Computed values

hexagonal Ti4InSiC2 (P-6m2, hexagonal) by r²SCAN -> unit-cell parameter a 3.093 Å, length of lattice vector c 13.45 Å, calculated density 5.340 g/cm³, mean NN distance 2.298 Å, smallest interatomic separation 2.100 Å
rutile VO2, Mo_V, 1 in 8 by r²SCAN -> unit-cell parameter a 4.574 Å, length of lattice vector c 2.869 Å, mean distance between the dopant and its 6 nearest neighbours 1.926 Å, ΔV_atom/V_atom 2.882 %
Hf3ZrTiN5 (R3m) by r²SCAN -> unit-cell parameter a 3.177 Å, length of lattice vector c 38.80 Å
rhombohedral CdIn2SnO6 (R3, rhombohedral), Si_In (site 1 of 2), 1 in 6 by r²SCAN -> unit-cell parameter a 5.430 Å, length of lattice vector c 14.71 Å, mean distance between the dopant and its 6 nearest neighbours 1.871 Å, ΔV_atom/V_atom -2.530 %
tetragonal BeZnS2 (I-42d, tetragonal) by r²SCAN -> unit-cell parameter a 5.155 Å, length of lattice vector c 10.13 Å
monoclinic ordered Mg0.25Cd0.75S0.75Te0.25 (Cm, monoclinic) by r²SCAN -> unit-cell parameter a 27.81 Å, cell length b 4.250 Å, length of lattice vector c 7.330 Å
MgGa4O7 (C2/c) by r²SCAN -> unit-cell parameter a 12.58 Å, cell length b 8.856 Å, length of lattice vector c 5.471 Å
hexagonal SrGaSi (P-6m2, hexagonal) by r²SCAN -> unit-cell parameter a 4.179 Å, length of lattice vector c 4.734 Å
ZnIn2SnP4 (I-42m) by r²SCAN -> unit-cell parameter a 5.778 Å, length of lattice vector c 11.57 Å
tetragonal ordered Mg0.25Hg0.25Zn0.5Se (I-42m, tetragonal) by r²SCAN -> unit-cell parameter a 5.822 Å, length of lattice vector c 11.88 Å
1T-PdTe2, Ir_Pd, 16.7% Ir by r²SCAN -> unit-cell parameter a 4.051 Å, length of lattice vector c 5.311 Å, mean distance between the dopant and its 6 nearest neighbours 2.663 Å, ΔV_atom/V_atom 0.323 %
tetragonal CaWO4 (I41/amd, tetragonal), F_O, 1 in 24 by HSE06 -> unit-cell parameter a 7.372 Å, length of lattice vector c 6.733 Å, mean shortest interatomic distance from the doping site 2.009 Å, ΔV_atom/V_atom 0.343 %